DFT results

PBEsol ΔSCF on r2SCAN+rVV10 geometries predicts that a surface Co atom (bonded to H and 9 Co, and to C of the adsorbate; 0.1 Å above the adsorbate-free surface's top heavy atom) beside reacted Pt(MeCp)Me3 (split into C7H10Pt (on Co) and 2 × CH3 (on Co)) on clean (0001) surface of cobalt (adsorbate coverage of 1.19 per nm²) (remark: its lab check passed, but had no case like this; other products may be lower; about the mean of a spin-split line) has a Co 2p3/2 binding energy shift relative to the substrate peak of -0.11 eV.
RPBE ΔSCF on r2SCAN+rVV10 geometries gives a surface Co atom (bonded to 7 Si, and to S of the adsorbate; 0.2 Å below the adsorbate-free surface's top heavy atom) beside intact adsorbed SOCl2 on Si-terminated bare CoSi2(111) surface (outermost trilayer Si-Co-Si) (adsorbate coverage of 0.91 per nm²) (remark: its lab check passed, but had no case like this; at best metastable, as a reacted form is lower) a Co 2p3/2 binding energy shift relative to the substrate peak of 0.09 eV.